La2Pt3GaSi4 [P-4m2], (100) surface by r2SCAN meta-GGA -> adsorption energy of the undissociated H2S molecule with the r²SCAN meta-GGA -0.55 eV
tetragonal Mg4SeTe3 [#115], (114) surface plane by r2SCAN+rVV10 -> specific surface energy 0.49 J/m2
rhombohedral AsF6Li [#148] by DD-r2SCANH with spin-orbit coupling -> theoretical band gap E_g 12.74 eV
Y2Sc3Pd4Si6 [Immm], (141) surface by r2SCAN meta-GGA -> work function φ 3.79 eV
monoclinic Au6Ca [#15] by r2SCAN meta-GGA -> shear elastic modulus 21 GPa, elastic modulus (E) 59 GPa
rhombohedral Al5Ni3Zr2 [#160] by r2SCAN meta-GGA (remark: the magnetic order is undecided) -> net magnetization 0.01 μ_B/atom
galena (PbS) [#225], (110) surface plane by r2SCAN meta-GGA -> specific surface energy 0.30 J/m2
monoclinic AgF4K2 [#14] by r2SCAN meta-GGA -> theoretical band gap E_g 0.72 eV